First-principles data

* amorphous oxide of Ga and Zn in the atomic ratio 1:1, O vacancy (charge +1; the missing O was bonded to 2 Ga and 1 Zn; nearest metals Ga at 1.9 Å, Zn at 1.9 Å, Ga at 2.5 Å, Zn at 3.0 Å and Ga at 3.4 Å): HSE06 on r2SCAN geometries (remark: not checked against measurements; a learned potential made the glass; this form is never the stable one in HSE06) second-moment width √M_2 of the full In, Ga and H ESR hyperfine envelope 71.1 mT, square root of the second central moment of the full EPR spectrum due to In, Ga and H hyperfine interactions without the nucleus contributing most 1.1 mT, spin-density participation ratio normalised to a cell of about 160 atoms 0.036
* amorphous InGaZnO4, interstitial H (charge 0; as H on metal; nearest metals Zn at 1.8 Å, Ga at 2.5 Å, Ga at 2.6 Å, Ga at 2.8 Å and Zn at 2.9 Å): HSE06 on r2SCAN geometries (remark: not checked against measurements; a learned potential made the glass; the structure isn't a minimum in HSE06; this form is never the stable one in HSE06) second-moment width √M_2 of the full In, Ga and H ESR hyperfine envelope 20.3 mT, square root of the second central moment of the full EPR spectrum due to In, Ga and H hyperfine interactions without the nucleus contributing most 3.4 mT, spin-density participation ratio normalised to a cell of about 170 atoms 0.027